Calculated properties

## antipolar orthorhombic (Pbca) HfO2 with Pb on 6.25% of the cation sites and compensating vacancies on 3.12% of the O sites, stress-free, one quasi-random Hf30Pb2O62 cell
DFT (r2SCAN) results
remark: not checked against measurements
min(a_pc, b_pc, c_pc): 4.995 Å
intermediate axis length of the pseudocubic unit cell: 5.105 Å
max(a_pc, b_pc, c_pc): 5.258 Å